{"compound": "K2In2SiS4", "space_group": "P21, monoclinic", "method": "r²SCAN with independent particles and HSE06's gap, at long wavelengths", "long-wave birefringence by independent particles": 0.173, "long-wave refractive index by independent particles": 2.32}
{"compound": "Ti3O3N2", "space_group": "Cmcm, orthorhombic", "method": "r²SCAN with independent particles and HSE06's gap, at long wavelengths", "long-wave birefringence by independent particles": 0.291, "long-wave refractive index by independent particles": 2.62}
{"compound": "SnWO3F2", "space_group": "P1, triclinic", "method": "r²SCAN with independent particles and HSE06's gap, at long wavelengths", "long-wave birefringence by independent particles": 0.139, "long-wave refractive index by independent particles": 2.03}
{"compound": "CdAs2O6", "space_group": "P-31m", "method": "r²SCAN with independent particles and HSE06's gap, at long wavelengths", "long-wave birefringence by independent particles": 0.050, "long-wave refractive index by independent particles": 1.89}
{"compound": "Ba3SnO3Te", "space_group": "P63mc, hexagonal", "method": "r²SCAN with independent particles and HSE06's gap, at long wavelengths", "long-wave birefringence by independent particles": 0.028, "long-wave refractive index by independent particles": 2.18}
{"compound": "Na5CaSnSb", "space_group": "R3m", "method": "r²SCAN+rVV10 with independent particles and r²SCAN+rVV10's gap, at long wavelengths", "long-wave birefringence by independent particles": 0.063, "long-wave refractive index by independent particles": 3.43}
{"compound": "Rb4Hg3Sn3F18", "space_group": "C2/m, monoclinic", "method": "r²SCAN+rVV10 with independent particles and HSE06's gap, at long wavelengths", "long-wave birefringence by independent particles": 0.292, "long-wave refractive index by independent particles": 1.70}
{"compound": "TaSe2Br2", "space_group": "C2/m, monoclinic", "method": "r²SCAN+rVV10 with independent particles and HSE06's gap, at long wavelengths", "long-wave birefringence by independent particles": 0.279, "long-wave refractive index by independent particles": 2.58}
{"compound": "BaAg2S2", "space_group": "R-3m", "method": "r²SCAN+rVV10 with independent particles and r²SCAN+rVV10's gap, at long wavelengths", "long-wave birefringence by independent particles": 0.225, "long-wave refractive index by independent particles": 2.67}
{"compound": "InAlSiS4", "space_group": "I222, orthorhombic", "method": "r²SCAN with independent particles and HSE06's gap, at long wavelengths", "long-wave birefringence by independent particles": 0.019, "long-wave refractive index by independent particles": 2.25}
{"compound": "HgIn2Se2", "space_group": "P-6m2, hexagonal", "method": "r²SCAN+rVV10 with independent particles and HSE06's gap, at long wavelengths", "long-wave birefringence by independent particles": 0.273, "long-wave refractive index by independent particles": 2.78}
{"compound": "RaHgTeS", "space_group": "P63mc, hexagonal", "method": "r²SCAN with independent particles and vdW-DF-cx's gap, at long wavelengths", "long-wave birefringence by independent particles": 0.619, "long-wave refractive index by independent particles": 3.14}
{"compound": "GaSn2Br5", "space_group": "Pbcn, orthorhombic", "method": "r²SCAN+rVV10 with independent particles and HSE06's gap, at long wavelengths", "long-wave birefringence by independent particles": 0.091, "long-wave refractive index by independent particles": 2.44}
{"compound": "Y3HgInCl12", "space_group": "Cm, monoclinic", "method": "r²SCAN+rVV10 with independent particles and HSE06's gap, at long wavelengths", "long-wave birefringence by independent particles": 0.099, "long-wave refractive index by independent particles": 1.83}
{"compound": "cubic ZrOS", "method": "r²SCAN with independent particles and HSE06's gap, at long wavelengths", "long-wave birefringence by independent particles": 0.000, "long-wave refractive index by independent particles": 2.56}
{"compound": "double perovskite Ba2ZnMoO6", "method": "r²SCAN with independent particles and HSE06's gap, at long wavelengths", "long-wave birefringence by independent particles": 0.000, "long-wave refractive index by independent particles": 2.25}
{"compound": "CsNi2Te3", "space_group": "P-3m1", "method": "r²SCAN+rVV10 with independent particles and r²SCAN+rVV10's gap, at long wavelengths", "long-wave birefringence by independent particles": 1.860, "long-wave refractive index by independent particles": 4.19}
{"compound": "CaSnSiS4", "space_group": "Pnma, orthorhombic", "method": "r²SCAN+rVV10 with independent particles and HSE06's gap, at long wavelengths", "long-wave birefringence by independent particles": 0.152, "long-wave refractive index by independent particles": 2.44}
{"compound": "Y6PtBr10", "space_group": "P-1, triclinic", "method": "r²SCAN+rVV10 with independent particles and HSE06's gap, at long wavelengths", "long-wave birefringence by independent particles": 0.140, "long-wave refractive index by independent particles": 2.54}
{"compound": "KSi2P3", "space_group": "C2/c, monoclinic", "method": "r²SCAN+rVV10 with independent particles and HSE06's gap, at long wavelengths", "long-wave birefringence by independent particles": 0.015, "long-wave refractive index by independent particles": 2.76}
{"compound": "KGa5Sn8O16", "space_group": "I-4, tetragonal", "method": "r²SCAN with independent particles and HSE06's gap, at long wavelengths", "long-wave birefringence by independent particles": 0.011, "long-wave refractive index by independent particles": 1.89}
{"compound": "delafossite CuTaN2", "space_group": "R-3m", "method": "r²SCAN+rVV10 with independent particles and HSE06's gap, at long wavelengths", "long-wave birefringence by independent particles": 0.252, "long-wave refractive index by independent particles": 3.35}
{"compound": "TiGe2N4", "space_group": "R-3, rhombohedral", "method": "r²SCAN with independent particles and HSE06's gap, at long wavelengths", "long-wave birefringence by independent particles": 0.025, "long-wave refractive index by independent particles": 2.29}
{"compound": "InCl3", "space_group": "C2/m, monoclinic", "method": "r²SCAN+rVV10 with independent particles and G0W0's gap, at long wavelengths", "long-wave birefringence by independent particles": 0.020, "long-wave refractive index by independent particles": 1.76}
{"compound": "Rb2Hg3Sn2F12", "space_group": "C2/m, monoclinic", "method": "r²SCAN+rVV10 with independent particles and HSE06's gap, at long wavelengths", "long-wave birefringence by independent particles": 0.424, "long-wave refractive index by independent particles": 1.81}
{"compound": "Hg2Mo2O7", "space_group": "P-1, triclinic", "method": "r²SCAN with independent particles and HSE06's gap, at long wavelengths", "long-wave birefringence by independent particles": 0.361, "long-wave refractive index by independent particles": 2.41}
{"compound": "Rb2PtCl4F2", "space_group": "I4/mmm, tetragonal", "method": "r²SCAN+rVV10 with independent particles and HSE06's gap, at long wavelengths", "long-wave birefringence by independent particles": 0.187, "long-wave refractive index by independent particles": 1.81}
{"compound": "Zn4Al4Mo3O16", "space_group": "P63mc, hexagonal", "method": "r²SCAN with independent particles and HSE06's gap, at long wavelengths", "long-wave birefringence by independent particles": 0.261, "long-wave refractive index by independent particles": 2.22}
{"compound": "MgTiCl6", "space_group": "R-3, rhombohedral", "method": "r²SCAN+rVV10 with independent particles and G0W0's gap, at long wavelengths", "long-wave birefringence by independent particles": 0.027, "long-wave refractive index by independent particles": 2.03}
{"compound": "BaS3", "space_group": "P-421m", "method": "r²SCAN+rVV10 with independent particles and HSE06's gap, at long wavelengths", "long-wave birefringence by independent particles": 0.138, "long-wave refractive index by independent particles": 2.39}
{"compound": "Ca2SnS4", "space_group": "Pnma, orthorhombic", "method": "r²SCAN+rVV10 with independent particles and HSE06's gap, at long wavelengths", "long-wave birefringence by independent particles": 0.090, "long-wave refractive index by independent particles": 2.14}
{"compound": "CaLa2GeCl4", "space_group": "R-3m, rhombohedral", "method": "r²SCAN+rVV10 with independent particles and G0W0's gap, at long wavelengths", "long-wave birefringence by independent particles": 0.321, "long-wave refractive index by independent particles": 2.69}